{"formula": "MgRh5Zn4", "sg": "P4/mmm", "xc": "r2SCAN", "avg. Bader vol. (Mg) [Å³]": 5.0, "avg. Bader vol. (Rh) [Å³]": 17.7, "avg. Bader vol. (Zn) [Å³]": 10.5}
{"formula": "FeNi2", "sg": "Immm, orthorhombic", "xc": "r2SCAN", "avg. Bader vol. (Fe) [Å³]": 10.4, "avg. Bader vol. (Ni) [Å³]": 11.2}
{"formula": "Ca2Ru2As2N", "sg": "C2/m, monoclinic", "xc": "r2SCAN", "avg. Bader vol. (Ca) [Å³]": 13.4, "avg. Bader vol. (Ru) [Å³]": 18.3, "avg. Bader vol. (As) [Å³]": 24.8, "avg. Bader vol. (N) [Å³]": 13.2}
{"formula": "NiCu3", "sg": "P63/mmc, hexagonal", "xc": "r2SCAN", "avg. Bader vol. (Ni) [Å³]": 11.3, "avg. Bader vol. (Cu) [Å³]": 11.1}
{"formula": "C13H12N2O4", "sg": "P21", "xc": "r2SCAN+rVV10", "avg. Bader vol. (C) [Å³]": 8.8, "avg. Bader vol. (H) [Å³]": 6.0, "avg. Bader vol. (O) [Å³]": 15.4, "avg. Bader vol. (N) [Å³]": 14.8}
{"formula": "Sr3MgGe2O8", "sg": "P-3m1, trigonal", "xc": "r2SCAN", "avg. Bader vol. (Sr) [Å³]": 16.7, "avg. Bader vol. (Mg) [Å³]": 4.5, "avg. Bader vol. (Ge) [Å³]": 7.5, "avg. Bader vol. (O) [Å³]": 15.0}
{"formula": "TaPd4Au4", "sg": "I4/mmm, tetragonal", "xc": "r2SCAN", "avg. Bader vol. (Ta) [Å³]": 12.5, "avg. Bader vol. (Pd) [Å³]": 15.5, "avg. Bader vol. (Au) [Å³]": 17.9}
{"formula": "RbRa2BiO5", "sg": "Immm, orthorhombic", "xc": "r2SCAN", "avg. Bader vol. (Rb) [Å³]": 27.6, "avg. Bader vol. (Ra) [Å³]": 28.7, "avg. Bader vol. (Bi) [Å³]": 12.8, "avg. Bader vol. (O) [Å³]": 16.6}
{"formula": "Y2IrAl4Ge2", "sg": "I4/mmm, tetragonal", "xc": "r2SCAN", "avg. Bader vol. (Y) [Å³]": 16.6, "avg. Bader vol. (Ir) [Å³]": 41.5, "avg. Bader vol. (Al) [Å³]": 8.3, "avg. Bader vol. (Ge) [Å³]": 32.4}
{"formula": "Sr4AsS2Cl", "sg": "I4/mmm, tetragonal", "xc": "r2SCAN+rVV10", "avg. Bader vol. (Sr) [Å³]": 19.5, "avg. Bader vol. (As) [Å³]": 43.5, "avg. Bader vol. (S) [Å³]": 37.4, "avg. Bader vol. (Cl) [Å³]": 32.0}
{"formula": "ZrNb2P", "sg": "Cmcm, orthorhombic", "xc": "r2SCAN", "avg. Bader vol. (Zr) [Å³]": 15.7, "avg. Bader vol. (Nb) [Å³]": 18.2, "avg. Bader vol. (P) [Å³]": 18.8}
{"formula": "V2Ir3Pt", "sg": "Cmmm, orthorhombic", "xc": "r2SCAN", "avg. Bader vol. (V) [Å³]": 8.9, "avg. Bader vol. (Ir) [Å³]": 16.7, "avg. Bader vol. (Pt) [Å³]": 15.9}
{"formula": "YNi2Sn", "sg": "Fm-3m, cubic", "xc": "r2SCAN", "avg. Bader vol. (Y) [Å³]": 13.8, "avg. Bader vol. (Ni) [Å³]": 15.8, "avg. Bader vol. (Sn) [Å³]": 21.4}
{"formula": "C14H13N3O3", "sg": "Cc, monoclinic", "xc": "r2SCAN+rVV10", "avg. Bader vol. (C) [Å³]": 9.5, "avg. Bader vol. (H) [Å³]": 5.6, "avg. Bader vol. (O) [Å³]": 15.9, "avg. Bader vol. (N) [Å³]": 14.1}
{"formula": "Sr3MgCoO6", "sg": "C2/c, monoclinic", "xc": "r2SCAN+U", "avg. Bader vol. (Sr) [Å³]": 15.7, "avg. Bader vol. (Mg) [Å³]": 5.0, "avg. Bader vol. (Co) [Å³]": 6.8, "avg. Bader vol. (O) [Å³]": 13.7}
{"formula": "Ru2Rh5Pt2", "sg": "P-1, triclinic", "xc": "r2SCAN", "avg. Bader vol. (Ru) [Å³]": 13.3, "avg. Bader vol. (Rh) [Å³]": 13.6, "avg. Bader vol. (Pt) [Å³]": 15.7}
{"formula": "MoGaB", "sg": "Cmcm, orthorhombic", "xc": "r2SCAN", "avg. Bader vol. (Mo) [Å³]": 13.6, "avg. Bader vol. (Ga) [Å³]": 13.1, "avg. Bader vol. (B) [Å³]": 8.1}
{"formula": "La3Fe", "sg": "P-1, triclinic", "xc": "r2SCAN", "avg. Bader vol. (La) [Å³]": 33.5, "avg. Bader vol. (Fe) [Å³]": 23.1}
{"formula": "La2ScMg", "sg": "P4/mmm, tetragonal", "xc": "r2SCAN", "avg. Bader vol. (La) [Å³]": 33.0, "avg. Bader vol. (Sc) [Å³]": 31.4, "avg. Bader vol. (Mg) [Å³]": 26.9}
{"formula": "TiNiIrGa", "sg": "F-43m, cubic", "xc": "r2SCAN", "avg. Bader vol. (Ti) [Å³]": 9.0, "avg. Bader vol. (Ni) [Å³]": 12.5, "avg. Bader vol. (Ir) [Å³]": 20.9, "avg. Bader vol. (Ga) [Å³]": 11.8}
{"formula": "BTe", "sg": "R-3m, rhombohedral", "xc": "r2SCAN+rVV10", "avg. Bader vol. (B) [Å³]": 9.8, "avg. Bader vol. (Te) [Å³]": 31.7}
{"formula": "Y6Ni2Ga", "sg": "Immm, orthorhombic", "xc": "r2SCAN", "avg. Bader vol. (Y) [Å³]": 21.6, "avg. Bader vol. (Ni) [Å³]": 27.2, "avg. Bader vol. (Ga) [Å³]": 39.4}
{"formula": "Fe2Rh3Pt3", "sg": "Pmmm, orthorhombic", "xc": "r2SCAN", "avg. Bader vol. (Fe) [Å³]": 9.7, "avg. Bader vol. (Rh) [Å³]": 14.4, "avg. Bader vol. (Pt) [Å³]": 16.6}
{"formula": "CsZnBP2O8", "sg": "P-1, triclinic", "xc": "r2SCAN", "avg. Bader vol. (Cs) [Å³]": 37.9, "avg. Bader vol. (Zn) [Å³]": 10.7, "avg. Bader vol. (B) [Å³]": 1.1, "avg. Bader vol. (P) [Å³]": 2.8, "avg. Bader vol. (O) [Å³]": 16.3}